Calculated properties

1. hydrogen-passivated silicon (110) surface, reaction GaCl3(g) + H* → GaCl2* + HCl(g) (exchange with a surface group; the two bonds swap partners) at a surface Si atom, 1.25 nm² cell: rev-vdW-DF2//r²SCAN+rVV10 (remark: not checked against measurements; a higher saddle may lie on the way; other bonds change too) transition-state energy relative to the adsorbed state 1.36 eV, transition-state energy relative to the separated reactants 0.82 eV, backward barrier from the adsorbed products 0.83 eV, energetic span of the reaction path, desorption included (largest rise from any state to a later one) 1.36 eV
2. amorphous SiO2 with 4.1 OH per nm², reaction OH* + PhPO3H2 → C6H6O3P* + H2O (PhPO3H2 = phenylphosphonic acid), 1.45 nm² cell: r²SCAN+rVV10 (remark: this method missed its lab check on barriers; one patch of a glass that a learned potential made; the slab has a lower form) ΔE‡ (from the adsorbed state) 0.82 eV, transition-state energy relative to the separated reactants -0.86 eV